DFT results

Q: What does r2SCAN meta-GGA give for Dy3Ag4Sn4 (space group Immm)?
A: The volume-normalised absorption cross-section of a small spherical particle in water over 400–700 nm is 11 μm²/μm³ and the volume-normalised absorption cross-section of a small spherical particle in water over 700–1350 nm is 5.0 μm²/μm³.

Task: estimate the r2SCAN meta-GGA result for CaCuSb (space group P-6m2).
Answer: volume-normalised absorption cross-section of a small spherical particle in water over 400–700 nm 12 μm²/μm³ and volume-normalised absorption cross-section of a small spherical particle in water over 700–1350 nm 1.0 μm²/μm³